First-principles data

We ran a learned potential, Reuss's bound at 300 K, on a structure that the potential relaxed and DFT didn't on InNi$_{4}$Pr (space group F-43m, cubic) and found that its Reuss bulk modulus at 300 K by a learned potential is 120.6 GPa.